monoclinic HfO2 in P21/c, Ba on Hf's site next to N on O's site, in its lowest form at each charge / hybrid DFT (HSE06) (remark: the supercell may bias an open shell's anisotropy; not checked against measurements) / thermodynamic transition level ε(+3/+2) relative to the valence band maximum at a hydrostatic volumetric strain of -1.5%: 1.241 eV / thermodynamic transition level ε(+3/+2) relative to the valence band maximum at a hydrostatic volumetric strain of +1.5%: 1.329 eV / CTL (+3/+2) referenced to the valence band edge, -2% in-plane biaxial strain on (001): 1.311 eV / CTL (+3/+2) referenced to the valence band edge, +2% in-plane biaxial strain on (001): 1.296 eV / (+3/+2) charge transition level above the VBM at -1% strain under uniaxial stress along [100]: 1.311 eV / (+3/+2) charge transition level above the VBM at +1% strain under uniaxial stress along [100]: 1.251 eV